Calculated properties

Formula & Space group & Method & Result \\
\hline
LaRuBN & #129 & r2SCAN & occupation n_2p per B atom 2.0; occupied B 2p band center relative to the Fermi level -4.20 eV; occupation n_2p per N atom 3.9; occupied N 2p band center relative to the Fermi level -3.79 eV \\
Ta$_{3}$VRu$_{2}$ & #123 & r2SCAN & bulk modulus B$_{0}$ 249 GPa \\
SmPtAl & Pnma & r2SCAN & Fermi-level density of states 0.56 per eV per atom \\
Ni$_{5}$Pd$_{2}$Pt$_{2}$ & #12 & r2SCAN & magnetization M 0.63 μB/atom \\
C$_{16}$H$_{18}$ClNO$_{3}$ & #2 & r2SCAN+rVV10 & splitting of the top two valence bands 0.08 eV \\
LaRuRhB$_{2}$ & #22 & r2SCAN & La 5d projected DOS at the Fermi level (states/eV per La atom) 0.33; La 4f projected DOS at the Fermi level (states/eV per La atom) 0.051; Ru 4d projected DOS at the Fermi level (states/eV per Ru atom) 0.26; Rh 4d projected DOS at the Fermi level (states/eV per Rh atom) 0.20; B 2p projected DOS at the Fermi level (states/eV per B atom) 0.14 \\
KPaS2 & R-3m & r2SCAN+rVV10 & E$_{form}$ -1.73 eV atom⁻¹ \\
Ag$_{4}$CdSi$_{2}$S$_{7}$ & #9 & r2SCAN & normalized first moment of the occupied S 3p projected density of states about the VBM -3.24 eV \\